Simulation summary

alpha-quartz silica in #154, substitutional Y on the Si site (YSi), charge +1, spin 1, about C1 symmetry, nucleus: O with 1 Si at 1.66 Å, with the most spin; HSE (remark: a lower, rearranged state exists); net p spin on the atom (in its PAW sphere): 0.736 electrons